Within HSE06 on r2SCAN geometries, an In atom (bonded to 5 O at 2.12 to 2.18 Å) in low-density amorphous structure of InGaZnO4 at 4.75 grams per cubic centimetre (undefected host, quenched structure no. 3) (remark: such values missed their lab check, which had only other elements; a learned potential made the glass) is found to have a C_Q (e²qQ/h) of ¹¹⁵In of -39 MHz.